InGaZnO4 in a low-density amorphous state at 5.24 g/cm³, Zn atom (neighbours O at 1.97, 2.00 and 2.03 Å; H at 1.66 Å; nearest metal Zn at 2.80 Å; 1.66 Å from the defect) at interstitial H (charge -1; as H on metal; nearest metals Zn at 1.7 Å, Zn at 1.8 Å, Ga at 3.3 Å, In at 3.5 Å and In at 3.6 Å); HSE06 ΔSCF on r2SCAN geometries (remark: not checked against measurements; a learned potential made the glass; usually not the lowest form at this charge; includes a lasting rearrangement of the glass; without the cell's charged background, about 0.2 eV higher per unit of positive charge); core-level Zn 2p binding-energy shift (relative to its element's mean in the defect-free film): 0.25 eV